Computed values

crystal  space group  case  method  remark  result
CmPd3  Pm-3m  +3% uniaxial strain along [110]  PBEsol  -  net moment 0.0 μB/atom
Al6Se5S  P3m1  -  r2SCAN+D4  -  volume 24 Å³/atom
Cr₂GaO₆V  R3  -  CHGNet 0.3.0 (machine-learned potential)  not the ground state  bulk modulus 156 GPa
S₃SeVZr  Pm  -  rVV10  -  shortest distance from V to its first shell of neighbours 2.422 Å; longest distance from V to its first shell of neighbours 2.520 Å
AsGa₄Te₃  Cmmm  -  PBEsol  -  computed band gap 0.0 eV
Sr2Au3Ag4  Fmmm  -  PBEsol  without LO-TO splitting  top optical phonon 188 cm-1
In2Ga4PSb5  P3m1  -  r2SCAN  -  reflectance at 589 nm 39.41 %; refractive index at 589 nm 4.217; extinction coefficient at 589 nm 0.788; refractive index at 193 nm 0.891; extinction coefficient at 193 nm 2.357
Ta8Ni  I4/mmm  -  PBEsol  -  density of states within about 0.2 eV of the Fermi level 0.868 states/eV per atom